Calculated properties

compound & space group & method & surface formation energy [J m-2] \\
\hline
(01-18) Bi3Se2 surface & No. 166 & r²SCAN+rVV10 & 0.33 \\